Computed values

At the r2SCAN+rVV10 level, a single S atom on pristine freestanding graphene (where it lands) shows a harmonic wavenumber of the guest with the sheet held still (highest mode) of 361 cm-1, a harmonic wavenumber of the guest with the sheet held still (2nd highest mode) of 208 cm-1 and a harmonic wavenumber of the guest with the sheet held still (3rd highest mode) of 203 cm-1.
According to r2SCAN+rVV10, one Se atom on free-standing monolayer h-BN with a 21.8° tilt boundary of pentagons and heptagons, with B-B bonds (the relaxed defect's two sides differ, and one is called the upper, at the transition state for passing through) (remark: bonds of the sheet break open; within the noise) has a harmonic wavenumber of the guest with the sheet held still (3rd highest mode, negative if imaginary) of -85 cm-1.